First-principles data

compound  case  method  remark  harmonic wavenumber [cm-1]
monoclinic hafnium oxide  Ti–O complex (Ti_Hf–Oᵢ), charge +1, C1 symmetry, local vibrational mode: the only one, mainly a stretch of O-O  RPBE at r2SCAN's lattice  its lab check passed, but had no case like this  912